NiAl (Pm-3m), random distribution of Ge on the Al sublattice, 12% of Al sites, equivalent to 6.1 per 100 total lattice sites by DFT (PBEsol) -> closest Ge···Ge contact 2.95 Å, smallest separation between any germanium atom and its nearest aluminum neighbour 2.82 Å, smallest separation between any germanium atom and its nearest nickel neighbour 2.40 Å, closest Al···Al contact 2.81 Å, smallest separation between any aluminum atom and its nearest nickel neighbour 2.44 Å, closest Ni···Ni contact 2.65 Å